DFT results

Formula  Space group  Case  Theory  Remark  Result
rhombohedral aluminium carbide  -  sheared by +1.12% between the [1-100] and [0001] axes  r2SCAN meta-GGA  -  mean distance to the nearest neighbour 1.961 Å; shortest distance from Al to its first shell of neighbours 1.914 Å; longest distance from Al to its first shell of neighbours 2.161 Å
ZnGaAlS3O  P1  -  MS-PBEl  -  hole mass (harmonic mean over directions) 1.191 m_e
KZnSH  R-3m  -  MS0  -  volume 20 Å³ per atom
AgAlS2  P42/m  on the lattice of AgAlSe2  MACE-MPA-0 (machine-learned potential)  without LO-TO splitting  highest zone-center phonon 457 cm⁻¹
Ca2PtZn  Amm2  -  PET-OMAD-S (machine-learned potential)  -  bulk modulus 48 GPa
Hg2Cd3S4Se  R3m  -  PET-OMat-S (machine-learned potential)  without LO-TO splitting  highest zone-center phonon 274 cm⁻¹
BeCd4Se5  R3m  -  DFT (PBEsol)  -  bulk modulus 54 GPa
HfW2S6  P-31m  -  vdW-DF-C09  -  density of states within about 0.2 eV of the Fermi level 0.454 states/eV per atom
Sc4Se3SCl4  Fmm2  +2% (001) biaxial strain, out-of-plane dimension fixed  DD-RSH-CAM  -  calculated smallest direct gap 3.485 eV
SrMgCu2  R3m  -  DFT (PBEsol)  without LO-TO splitting  highest zone-center phonon 232 cm⁻¹
Mn3Ni  Pm-3m  -  rMS-RPBEl  doubtful  formation energy 0.2 eV per atom
CdPbF6  R-3  constrained to the MgPbF6 lattice  r2SCAN meta-GGA  -  lowest optical phonon at the zone centre (negative if imaginary) 81.82 cm⁻¹
Zr3Se2Te4  P-3m1  -  r²SCAN+D3(BJ)  -  elastic constant C33 38.16 GPa; elastic constant C44 12.93 GPa; Poisson's ratio (Hill average) 0.211
NiIn2  Fm-3m  +2% (001) biaxial strain, out-of-plane dimension fixed  HSE06 hybrid DFT  -  lowest optical phonon at the zone centre (negative if imaginary) 123.4 cm⁻¹
SrRh2B2N  I4/mmm  -  optB88-vdW  without LO-TO splitting  highest zone-center phonon 1135 cm⁻¹
CuBiZrS4  Imma  P = 0.5 GPa  HSE06 hybrid DFT  -  volume 22 Å³ per atom